Relaxed structures from a DFT study of Ge on Ga's site at the As core of the 30° Shockley partial in GaAs (F-43m)

They can include metastable forms and reference structures, such as a clean host or a free molecule. Learned potentials proposed many of the starting structures, and made any amorphous part.

The defect in the dipole's cell (As288Ga287Ge, charge -1), relaxed in r2SCAN:
576
Lattice="21.4436 -19.6645 0.9696 20.3312 19.6645 -0.8532 0 0 16.0337" pbc="T T T"
As 12.496 9.402 -0.359
Ga 28.731 10.256 -0.284
As 17.193 6.13 -0.185
As 24.157 6.13 -0.152
Ga 19.515 6.942 -0.151
Ga 26.463 6.952 -0.205
As 19.493 9.396 -0.163
As 26.434 9.405 -0.207
Ga 14.83 10.213 -0.233
Ga 21.811 10.214 -0.156
As 14.856 12.674 -0.204
Ga 17.257 3.676 -0.119
Ga 24.222 3.677 -0.099
As 21.82 12.669 -0.12
Ga 17.188 13.486 -0.13
Ga 24.135 13.493 -0.148
As 24.175 15.947 -0.073
As 17.251 15.941 -0.044
Ga 19.584 16.774 -0.016
As 12.779 -0.434 0.12
Ga 15.093 0.418 0.071
Ga 26.861 -2.859 0.235
Ga 12.918 -2.899 0.29
As 31.643 -3.587 0.394
Ga 10.678 -6.127 0.474
Ga 31.624 -6.07 0.494
As 10.625 -3.672 0.466
As 8.386 -6.971 0.6
Ga 6.16 -2.894 0.718
Ga 33.999 -2.809 0.862
As 6.333 -0.431 0.853
Ga 4.046 0.417 0.947
As 41.206 -0.427 1.11
Ga 38.924 0.412 1.167
As 4.24 2.876 1.203
As 34.159 -0.366 1.281
Ga 6.59 3.689 1.268
As 6.64 6.148 1.367
Ga 34.489 3.747 1.506
As 34.528 6.189 1.535
Ga 8.984 6.925 1.552
Ga 11.329 10.252 1.617
As 11.406 2.787 1.702
As 32.189 2.997 1.674
As 13.677 6.109 1.725
Ga 29.91 7.007 1.671
As 29.891 9.447 1.693
Ga 13.751 3.645 1.81
Ga 27.681 3.684 1.849
As 27.624 6.141 1.79
Ga 16.01 6.933 1.805
As 15.998 9.393 1.785
As 22.967 9.395 1.844
Ga 18.326 10.21 1.838
Ga 25.277 10.215 1.808
As 25.274 12.666 1.844
As 18.436 2.858 1.906
As 25.384 2.858 1.909
Ga 20.748 3.673 1.917
As 20.683 6.126 1.861
Ga 22.996 6.942 1.853
As 18.343 12.668 1.875
Ga 20.667 13.49 1.893
As 23.222 -0.42 2.044
As 30.042 -0.409 1.952
Ga 18.576 0.408 2.041
Ga 25.521 0.405 2.006
As 20.721 15.946 1.977
Ga 23.044 16.782 1.956
As 16.28 -0.42 2.069
Ge 11.576 0.344 2.141
As 18.729 -16.789 2.211
Ga 21.044 -15.96 2.179
As 21.046 -3.687 2.185
Ga 16.397 -2.874 2.201
Ga 23.357 -2.871 2.189
As 21.108 -13.504 2.253
Ga 16.5 -12.668 2.311
Ga 23.429 -12.685 2.264
As 16.504 -10.218 2.332
As 23.451 -10.229 2.29
Ga 18.813 -9.407 2.289
Ga 25.777 -9.417 2.333
As 18.792 -6.954 2.269
As 25.769 -6.96 2.305
Ga 14.149 -6.152 2.339
Ga 21.103 -6.14 2.255
As 14.101 -3.699 2.282
As 28.053 -3.681 2.283
Ga 30.372 -2.822 2.319
Ga 11.869 -9.409 2.443
Ga 28.094 -6.138 2.377
Ga 32.167 0.656 2.375
As 30.452 -10.261 2.483
As 11.844 -6.96 2.455
As 32.794 -6.936 2.535
Ga 7.247 -6.175 2.634
Ga 9.543 -2.893 2.552
As 7.258 -3.735 2.705
Ga 35.135 -6.151 2.758
As 35.19 -3.693 2.844
Ga 37.547 -2.892 2.939
As 2.874 -0.417 2.945
Ga 7.475 0.417 2.878
Ga 0.578 0.415 3.017
As 37.783 -0.438 3.151
Ga 35.502 0.364 3.248
As 9.637 -0.559 3.251
As 7.749 2.852 3.286
As 35.616 2.853 3.46
Ga 10.124 3.572 3.632
As 10.16 6.062 3.59
Ga 33.377 7.001 3.552
As 12.494 9.4 3.649
Ga 31.084 3.852 3.688
As 31.05 6.267 3.678
Ga 12.486 6.923 3.702
Ga 28.737 10.226 3.723
As 28.842 2.863 3.84
As 17.194 6.128 3.825
Ga 26.466 6.95 3.801
As 19.492 9.395 3.845
As 26.433 9.399 3.8
Ga 14.825 10.216 3.776
As 14.848 12.68 3.806
As 14.946 2.847 3.852
As 21.919 2.853 3.931
Ga 17.262 3.677 3.893
Ga 24.221 3.672 3.907
As 24.16 6.125 3.854
Ga 19.516 6.942 3.858
Ga 21.81 10.213 3.852
As 21.817 12.668 3.888
Ga 17.181 13.488 3.882
Ga 24.131 13.492 3.864
As 24.17 15.947 3.942
As 19.761 -0.417 4.048
Ga 22.057 0.402 4.034
Ga 28.914 0.382 3.977
As 17.238 15.944 3.975
Ga 19.57 16.777 3.994
As 26.63 -0.422 4.053
Ga 15.147 0.404 4.071
As 22.19 -16.786 4.173
Ga 17.578 -15.965 4.232
Ga 24.522 -15.962 4.184
As 17.575 -3.69 4.203
As 24.533 -3.694 4.217
Ga 19.876 -2.869 4.176
As 12.851 -0.425 4.169
As 17.641 -13.506 4.298
As 24.588 -13.503 4.268
Ga 19.952 -12.686 4.265
Ga 26.92 -12.69 4.335
As 19.968 -10.229 4.29
Ga 15.347 -9.409 4.345
Ga 22.284 -9.413 4.29
As 15.325 -6.961 4.328
As 22.269 -6.958 4.268
Ga 17.629 -6.142 4.271
Ga 24.589 -6.147 4.294
Ga 12.936 -2.908 4.291
Ga 26.85 -2.867 4.251
As 13.043 -10.225 4.42
As 26.951 -10.227 4.353
As 29.298 -6.937 4.408
As 31.657 -3.585 4.399
Ga 29.286 -9.412 4.46
Ga 10.708 -6.205 4.51
Ga 31.628 -6.069 4.5
As 10.67 -3.771 4.53
As 8.396 -6.998 4.613
Ga 6.149 -2.881 4.742
Ga 34.037 -2.846 4.854
As 6.301 -0.415 4.884
Ga 32.25 0.652 4.858
Ga 4.018 0.418 4.978
As 41.169 -0.422 5.119
Ga 38.876 0.412 5.197
As 4.23 2.876 5.219
As 34.37 -0.432 5.276
Ga 6.581 3.685 5.29
As 6.638 6.144 5.381
Ga 34.509 3.753 5.48
As 34.535 6.192 5.534
As 32.226 2.976 5.637
Ga 8.984 6.919 5.56
Ga 11.326 10.251 5.625
As 11.377 2.775 5.703
As 13.676 6.104 5.732
Ga 29.904 7.006 5.712
As 29.893 9.439 5.717
Ga 13.716 3.637 5.813
Ga 27.672 3.684 5.827
As 27.618 6.139 5.799
Ga 16.007 6.931 5.813
As 15.996 9.391 5.79
Ga 18.324 10.206 5.846
Ga 25.273 10.202 5.817
As 30.239 -0.351 5.948
As 18.446 2.857 5.914
As 25.377 2.855 5.918
Ga 20.754 3.673 5.926
As 20.685 6.125 5.868
Ga 22.997 6.938 5.858
As 22.963 9.389 5.852
As 18.341 12.662 5.881
As 25.262 12.65 5.853
Ga 20.662 13.486 5.901
Ga 18.615 0.407 6.042
Ga 25.485 0.402 6.042
As 20.71 15.941 5.981
Ga 23.026 16.779 5.964
As 16.333 -0.426 6.066
As 23.197 -0.424 6.065
As 18.717 -16.787 6.222
Ga 21.035 -15.96 6.19
As 21.042 -3.688 6.196
Ga 16.421 -2.88 6.205
Ga 23.352 -2.874 6.199
Ga 11.587 0.354 6.192
As 21.103 -13.502 6.263
Ga 16.504 -12.667 6.315
Ga 23.425 -12.682 6.273
As 16.505 -10.219 6.34
As 23.451 -10.224 6.299
Ga 18.813 -9.406 6.298
Ga 25.778 -9.411 6.346
As 18.79 -6.954 6.279
As 25.776 -6.95 6.315
Ga 14.169 -6.166 6.342
Ga 21.101 -6.141 6.264
As 14.131 -3.712 6.278
As 28.074 -3.661 6.288
Ga 30.4 -2.784 6.318
Ga 28.104 -6.123 6.384
As 30.45 -10.266 6.49
Ga 11.89 -9.47 6.451
As 11.889 -7.043 6.458
As 32.789 -6.936 6.545
Ga 7.235 -6.205 6.637
Ga 9.543 -3.027 6.609
As 7.231 -3.767 6.718
Ga 35.129 -6.15 6.776
As 35.173 -3.69 6.878
As 2.83 -0.42 6.949
Ga 37.524 -2.878 6.957
Ga 0.555 0.419 7.011
Ga 7.336 0.41 6.971
As 9.514 -0.635 7.241
As 37.7 -0.417 7.193
Ga 35.407 0.447 7.33
As 7.753 2.837 7.303
As 35.595 2.906 7.481
Ga 10.144 3.583 7.633
As 10.154 6.069 7.604
Ga 33.38 6.972 7.567
Ga 31.084 3.727 7.676
As 31.071 6.177 7.678
Ga 12.486 6.925 7.707
As 12.493 9.401 7.655
Ga 28.728 10.229 7.733
As 14.949 2.846 7.847
As 28.812 2.883 7.84
As 17.197 6.13 7.832
Ga 26.461 6.94 7.812
As 26.43 9.39 7.81
Ga 14.827 10.212 7.783
As 14.852 12.672 7.811
Ga 28.996 0.439 7.913
As 21.92 2.852 7.943
Ga 17.261 3.678 7.895
Ga 24.222 3.673 7.918
As 24.155 6.124 7.865
Ga 19.517 6.942 7.865
As 19.49 9.394 7.854
Ga 21.807 10.21 7.861
As 21.808 12.663 7.897
Ga 17.183 13.485 7.886
Ga 24.121 13.482 7.872
As 24.144 15.934 7.948
As 26.695 -0.411 8.033
As 17.241 15.94 7.972
Ga 19.569 16.775 8
As 12.955 -0.465 8.102
As 19.754 -0.418 8.073
Ga 15.202 0.404 8.056
Ga 22.045 0.4 8.057
As 22.184 -16.784 8.182
Ga 17.576 -15.957 8.247
Ga 24.515 -15.955 8.197
As 17.577 -3.693 8.22
As 24.539 -3.685 8.225
Ga 19.876 -2.87 8.189
As 17.636 -13.499 8.31
As 24.584 -13.499 8.277
Ga 19.949 -12.681 8.275
Ga 26.921 -12.697 8.35
As 19.967 -10.224 8.301
Ga 22.284 -9.409 8.3
As 15.327 -6.968 8.344
As 22.27 -6.953 8.278
Ga 17.629 -6.145 8.285
Ga 24.591 -6.141 8.303
Ga 12.984 -2.924 8.292
Ga 26.859 -2.859 8.253
As 13.045 -10.253 8.445
As 26.951 -10.232 8.364
Ga 15.345 -9.418 8.357
As 29.295 -6.939 8.417
As 31.642 -3.586 8.411
Ga 29.284 -9.414 8.467
Ga 10.736 -6.31 8.485
Ga 31.623 -6.068 8.511
As 10.757 -3.904 8.492
As 8.395 -7.003 8.618
Ga 6.114 -2.896 8.749
Ga 34 -2.807 8.878
As 6.153 -0.428 8.924
Ga 3.91 0.432 8.998
As 41.181 -0.426 9.118
Ga 38.906 0.413 9.178
As 4.219 2.879 9.23
As 34.164 -0.364 9.297
Ga 6.591 3.661 9.31
As 6.639 6.128 9.396
Ga 34.489 3.748 9.529
As 34.527 6.189 9.564
Ga 8.982 6.922 9.572
Ga 11.327 10.251 9.632
As 11.429 2.793 9.695
As 32.189 2.996 9.693
As 13.69 6.125 9.736
Ga 29.909 6.996 9.689
As 29.895 9.432 9.712
As 9.579 -0.64 9.809
Ga 13.74 3.665 9.811
As 27.623 6.134 9.808
Ga 16.016 6.943 9.82
As 16.001 9.4 9.801
Ga 25.276 10.208 9.822
As 18.44 2.858 9.922
As 25.382 2.856 9.928
Ga 20.749 3.674 9.933
Ga 27.679 3.679 9.867
As 20.684 6.126 9.877
Ga 22.996 6.94 9.869
As 22.965 9.392 9.86
Ga 18.326 10.212 9.855
As 18.338 12.668 9.892
As 25.27 12.657 9.856
Ga 20.658 13.487 9.911
As 30.043 -0.409 9.971
Ga 25.517 0.403 10.028
As 20.7 15.941 9.994
Ga 23.014 16.776 9.975
As 16.319 -0.421 10.092
As 23.217 -0.419 10.07
Ga 11.774 0.369 10.065
Ga 18.6 0.408 10.066
As 18.721 -16.788 10.228
Ga 21.034 -15.956 10.198
As 21.043 -3.685 10.209
Ga 16.42 -2.874 10.219
Ga 23.354 -2.871 10.209
As 21.103 -13.5 10.27
Ga 16.498 -12.667 10.332
Ga 23.424 -12.682 10.283
As 23.448 -10.226 10.308
Ga 18.811 -9.405 10.31
As 18.789 -6.952 10.294
As 25.767 -6.958 10.325
Ga 21.101 -6.138 10.276
As 14.136 -3.715 10.299
As 28.052 -3.681 10.3
Ga 30.372 -2.822 10.337
As 16.501 -10.216 10.357
Ga 25.775 -9.416 10.355
Ga 14.167 -6.166 10.356
Ga 28.094 -6.138 10.395
Ga 9.578 -3.026 10.444
Ga 32.17 0.656 10.394
As 30.449 -10.263 10.499
Ga 11.89 -9.468 10.471
As 11.887 -7.041 10.485
As 32.792 -6.936 10.551
Ga 7.243 -6.186 10.641
As 7.255 -3.746 10.705
Ga 35.134 -6.151 10.774
As 35.188 -3.693 10.862
Ga 7.497 0.356 10.873
Ga 37.544 -2.891 10.958
As 2.779 -0.424 10.978
Ga 0.513 0.421 11.042
As 37.783 -0.438 11.173
Ga 35.503 0.363 11.269
As 7.807 2.797 11.3
As 35.614 2.852 11.482
Ga 10.176 3.578 11.626
As 10.165 6.067 11.605
Ga 33.378 7.004 11.588
Ga 31.085 3.852 11.708
As 31.051 6.267 11.7
Ga 12.491 6.931 11.711
As 12.495 9.406 11.664
Ga 28.738 10.23 11.735
As 17.197 6.13 11.84
Ga 26.465 6.951 11.818
As 26.434 9.4 11.816
Ga 14.828 10.221 11.793
As 14.848 12.683 11.823
As 14.942 2.854 11.854
As 21.916 2.854 11.95
As 28.842 2.864 11.859
Ga 17.256 3.677 11.904
Ga 24.219 3.672 11.925
As 24.16 6.126 11.872
Ga 19.516 6.942 11.874
As 19.493 9.396 11.861
Ga 21.81 10.213 11.869
As 21.816 12.666 11.903
Ga 17.181 13.489 11.901
Ga 24.128 13.49 11.875
As 24.166 15.942 11.944
Ga 28.915 0.382 11.996
As 17.235 15.944 11.994
Ga 19.566 16.776 12.018
As 12.855 -0.436 12.136
As 19.747 -0.414 12.09
As 26.63 -0.422 12.073
Ga 15.126 0.405 12.06
Ga 22.047 0.403 12.064
As 22.176 -16.783 12.192
Ga 24.511 -15.954 12.208
As 17.569 -3.683 12.238
As 24.532 -3.692 12.236
Ga 19.872 -2.866 12.203
Ga 17.575 -15.964 12.252
As 17.639 -13.505 12.318
As 24.582 -13.498 12.287
Ga 19.95 -12.685 12.285
As 19.966 -10.228 12.31
Ga 22.283 -9.412 12.309
As 22.268 -6.957 12.288
Ga 17.625 -6.136 12.299
Ga 24.587 -6.145 12.313
Ga 12.95 -2.892 12.282
Ga 26.85 -2.867 12.269
Ga 26.921 -12.699 12.358
As 26.952 -10.233 12.372
Ga 15.344 -9.402 12.373
As 15.32 -6.952 12.365
As 29.298 -6.94 12.426
As 31.658 -3.587 12.417
As 13.042 -10.223 12.473
Ga 29.286 -9.415 12.478
Ga 10.713 -6.201 12.473
Ga 31.628 -6.071 12.518
As 10.691 -3.77 12.471
As 8.4 -6.994 12.619
Ga 6.14 -2.874 12.744
Ga 34.037 -2.848 12.873
As 6.256 -0.415 12.873
Ga 32.253 0.651 12.878
Ga 3.987 0.415 12.955
As 41.157 -0.423 13.161
Ga 38.869 0.411 13.229
As 4.234 2.869 13.225
As 34.372 -0.434 13.297
Ga 6.604 3.641 13.293
As 6.647 6.115 13.392
Ga 34.51 3.753 13.504
As 34.536 6.193 13.563
Ga 8.987 6.912 13.575
Ga 11.327 10.249 13.642
As 9.431 -0.567 13.729
As 11.422 2.803 13.705
As 32.227 2.976 13.656
As 13.689 6.128 13.744
Ga 29.905 7.018 13.73
As 29.89 9.455 13.736
Ga 13.731 3.669 13.817
Ga 27.672 3.689 13.845
As 27.62 6.146 13.817
Ga 16.016 6.945 13.827
As 16.003 9.401 13.807
Ga 25.276 10.212 13.831
As 18.435 2.858 13.931
As 25.377 2.858 13.935
Ga 20.747 3.672 13.943
As 20.683 6.125 13.886
Ga 22.996 6.941 13.876
As 22.966 9.393 13.868
Ga 18.33 10.212 13.863
As 18.348 12.667 13.898
As 25.271 12.661 13.863
Ga 20.669 13.489 13.918
As 30.242 -0.352 13.965
As 20.723 15.944 13.997
Ga 23.044 16.78 13.976
As 16.258 -0.414 14.104
As 23.197 -0.422 14.087
Ga 11.586 0.366 14.089
Ga 18.563 0.408 14.076
Ga 25.485 0.404 14.061
As 18.714 -16.789 14.241
Ga 21.032 -15.959 14.209
As 21.04 -3.687 14.218
Ga 16.393 -2.866 14.232
Ga 23.351 -2.873 14.219
As 21.103 -13.502 14.281
Ga 16.504 -12.664 14.337
Ga 23.424 -12.682 14.293
As 23.452 -10.224 14.316
Ga 18.813 -9.404 14.319
As 18.789 -6.952 14.302
As 25.777 -6.95 14.331
Ga 21.1 -6.139 14.285
As 14.095 -3.68 14.309
As 28.076 -3.661 14.305
Ga 30.401 -2.785 14.336
As 16.505 -10.215 14.364
Ga 25.778 -9.409 14.361
Ga 14.146 -6.136 14.37
Ga 28.105 -6.124 14.401
As 30.452 -10.271 14.508
Ga 11.87 -9.406 14.484
As 11.847 -6.959 14.494
Ga 9.526 -2.856 14.463
As 32.789 -6.938 14.564
Ga 7.242 -6.178 14.641
As 7.258 -3.743 14.706
Ga 35.13 -6.15 14.795
As 35.174 -3.691 14.897
Ga 7.55 0.369 14.906
Ga 37.526 -2.88 14.978
As 2.867 -0.42 14.97
Ga 0.583 0.416 15.04
As 37.701 -0.42 15.224
As 7.773 2.818 15.322
Ga 35.408 0.443 15.354
As 35.599 2.901 15.499
Ga 10.135 3.578 15.607
As 10.165 6.066 15.625
Ga 33.373 6.995 15.585
Ga 31.085 3.733 15.692
As 31.07 6.185 15.695
Ga 12.491 6.926 15.721
Ga 28.999 0.442 15.928
As 14.935 2.858 15.862
As 28.814 2.887 15.856
As 26.7 -0.41 16.048
As 21.918 2.855 15.959
As 19.737 -0.417 16.088
Ga 22.034 0.402 16.073
As 22.193 -16.785 16.195
Ga 24.526 -15.96 16.205
As 17.562 -3.687 16.237
As 24.542 -3.686 16.24
Ga 19.866 -2.869 16.208
Ga 17.578 -15.959 16.266
As 17.64 -13.501 16.327
As 24.589 -13.503 16.292
Ga 19.952 -12.683 16.294
As 19.971 -10.227 16.317
Ga 22.287 -9.41 16.317
As 22.273 -6.955 16.294
Ga 17.62 -6.14 16.303
Ga 24.594 -6.141 16.318
Ga 26.925 -12.698 16.351
As 26.952 -10.232 16.374
Ga 15.339 -9.406 16.375
As 15.313 -6.955 16.362
As 29.296 -6.94 16.434
As 13.033 -10.221 16.464
Ga 29.286 -9.415 16.483
